Simulation summary

compound, space group, theory, mixing energy relative to Tl₃NSe₃ and Tl₃NS₃ in the R3m structure [meV per atom]
NSSe₂Tl₃, No. 8, PBE, -3.296